GdInS2 (space group R-3m) was studied in MACE-MPA-0 (machine-learned potential), where its bulk modulus equals 33 GPa.
Within DFT (LDA), Cs2HfO3 (space group P2_1/c) (remark: doubtful: it includes the strain energy of another functional's geometry) is found to have a formation energy of -2.6 eV/atom.
Bi4CoP4Rh3 (space group P1) was studied in MGGAC (remark: doubtful: the average over energy may be far from the value at the Fermi level itself, and can even change the other way), where its density of states within about 0.4 eV of the Fermi level equals 0.194 states/eV per atom.
BaGa4O8Pb (space group Pm) was studied in SevenNet-l3i5 (machine-learned potential), where its shear modulus (Hill average) equals 29.42 GPa, its Young's modulus (Hill average) equals 76.42 GPa, its Poisson's ratio (Hill average) equals 0.299, its longitudinal speed of sound in a polycrystal equals 4.326 km/s, its transverse speed of sound in a polycrystal equals 2.318 km/s and its elastic Debye temperature equals 304.1 K.
AsS3Si (space group C2/m) was studied in evGW0@r2SCAN, where its computed band gap equals 2.6 eV.
Ca4AsS2Cl (space group I4/mmm) was studied in WC, where its hole mass (harmonic mean over directions) equals 0.472 m_e, its shear modulus (Hill average) equals 34.82 GPa, its Young's modulus (Hill average) equals 85.21 GPa, its elastic constant C11 equals 124.5 GPa and its elastic constant C12 equals 19.44 GPa.
C4H10N2O4 (space group P2_12_12_1) (external pressure of 8 GPa) was studied in rVV10 (remark: without LO-TO splitting), where its highest zone-center phonon equals 3454 cm-1.
Within DFT (LDA), LiPtVZn (space group F-43m) (fixed LiNbPtZn cell) is found to have a shear modulus (Hill average) of 58.57 GPa, a Young's modulus (Hill average) of 149.4 GPa, an elastic constant C11 of 148.5 GPa, an elastic constant C12 of 92.18 GPa, an elastic constant C44 of 95.21 GPa and a Poisson's ratio (Hill average) of 0.276.
Within SevenNet-l3i5 (machine-learned potential), K2TlNbO4 (space group I-42m) (remark: without LO-TO splitting) is found to have a highest zone-center phonon of 782 cm-1.
Within DFT-HSE06, Cd3Mg3S2Se4 (space group P3m1) is found to have a volume of 26 Å³/atom.
GeSiTi (space group Fdd2) (+3% [100] uniaxial strain) was studied in DFT-r2SCAN (remark: doubtful), where its energy relative to the unstrained cell equals 9.228 meV/atom.
Mg2Pb2Se5Sn (space group I4/mmm) (external pressure of 8 GPa) was studied in DFT-PBEsol, where its volume equals 22 Å³/atom.
Within r2SCAN+SOC, C4HfTi5 (space group P3m1) (external pressure of 8 GPa) is found to have a density of states within about 0.2 eV of the Fermi level of 0.294 states/eV per atom.
Xe (space group Im-3m) (+2.4% [001]/[110] shear strain) was studied in r2SCAN+D3(BJ) (remark: doubtful), where its hole mass (harmonic mean over directions) equals 1.621 m_e.
Within HSE06+D3, thiourea (CH4N2S) (space group Pnma) (+2.4% [001] uniaxial strain) is found to have an electron effective mass of 1.29 m_e.
Cu8IrNi2Ru (space group I4/mmm) was studied in DFT-r2SCAN, where its elastic constant C33 equals 219.3 GPa, its elastic constant C44 equals 110.0 GPa, its Poisson's ratio (Hill average) equals 0.351, its longitudinal speed of sound in a polycrystal equals 5.145 km/s, its transverse speed of sound in a polycrystal equals 2.465 km/s and its elastic Debye temperature equals 362.8 K.